We ran HSE06@PBE on ZnRh2O4 (space group Fd-3m) (+2% biaxial strain in the (001) plane) and found that its calculated bandgap energy is 2.6 eV. In experiments on unstrained ZnRh2O4 (normal spinel, Fd-3m), the band gap is 2.1 eV (approximate value, ligand-field gap).

When Be₂BiI (space group P3m1, #156) is calculated with HSE06 hybrid DFT, the calculated smallest direct gap is 0.304 eV.